Calculated properties

LiCuGa2Se4 (space group I-42m) by PET-OMat-S (machine-learned potential) → E_form -0.68 eV per atom